Calculated properties

| Compound | Space group | Case | Theory | Remark | Result |
|---|---|---|---|---|---|
| PtRhSb2 | P-3m1, No. 164 | - | OFR2 | - | ΔHf -0.45 eV atom⁻¹ |
| Zr13Nb3N16 | Pm-3m | - | DFT (r2SCAN) | - | G 138 GPa; tensile modulus 354 GPa |
| Ca3GeS2Se2 | P31, No. 144 | - | r2SCAN+rVV10 | - | G 31 GPa; tensile modulus 77 GPa |
| α-Bi2O7Sn2 | Cc, No. 9 | (20-1) surface | DFT (r2SCAN) | - | specific surface energy 1.15 J/m2 |
| IrRbSe2 | R-3m, No. 166 | - | DD-r2SCANH with spin-orbit coupling | - | offset of the lowest direct gap above the band gap computed with DD-r²SCANH 0.15 eV |
| MnNi24O30Zn5 | C2/m, No. 12 | (100) surface | r2SCAN+U | may be polar | specific surface energy 2.33 J/m2 |
| CeSi | Cmcm, No. 63 | (010) surface | DFT (r2SCAN) | - | adsorption energy of intact H2 (r²SCAN) -0.18 eV |
| Ga2O5Si | C2/m, No. 12 | - | hybrid DFT (HSE06) | - | ΔHf -2.25 eV atom⁻¹ |